monoclinic Co1 F4 Zn1 (P21/c, monoclinic) by r2SCAN+U -> CBM effective mass 0.49 mₑ
Ag12AlSn3 (P4/mmm) by r²SCAN -> optical absorption per unit volume of a small spherical particle in water between 400 and 700 nm 21 μm²/μm³, optical absorption per unit volume of a small spherical particle in water between 700 and 1350 nm 1.8 μm²/μm³
cubic In1 Rh1 Ru1 Ta1 (F-43m, cubic) by r²SCAN -> logarithmic volume derivative of the magnetic moment 2.55, B 223 GPa
rhombohedral Nd1 Rb1 S1 Se1 (R3m, rhombohedral) by HSE (remark: 4f levels left out) -> calculated minimum direct band gap 3.37 eV